Simulation summary

At the HSE level, SrCaSn2O6 (Imm2, no. 44) (in the unit cell of SrPbSn2O6) shows a calculated minimum direct band gap of 3.373 eV.